Computed values

compound & system & functional & remark & density of states at the Fermi level [states/(eV atom)] \\
\hline
Ru65Ti35 (amorphous) & rapidly cooled from the liquid state & r2SCAN on PBEsol geometries & one sample is partly crystalline; a learned potential made the glass & 0.82 \\